* gaseous TiF2Cl, name: chlorodifluorotitanium: ωB97M-V//ωB97X-D3(BJ) (remark: a ground state's spin is unsure) Ti 3d character of the excess-electron orbital in the relaxed anion 84 %, Cl 3p character of the excess-electron orbital in the relaxed anion 7 %, weight of the relaxed anion's excess-electron orbital outside the span of the occupied free-atom shells 7 %, root-mean-square orbital radius r_rms of the excess electron (relaxed anion) 1.1 angstrom
* gaseous TiCl3(OMe), name: trichloro(methoxo)titanium: ωB97M-V//ωB97X-D3(BJ) Ti 3d character of the excess-electron orbital in the relaxed anion 74 %, Cl 3p character of the excess-electron orbital in the relaxed anion 15 %, weight of the relaxed anion's excess-electron orbital outside the span of the occupied free-atom shells 9 %, root-mean-square orbital radius r_rms of the excess electron (relaxed anion) 1.3 angstrom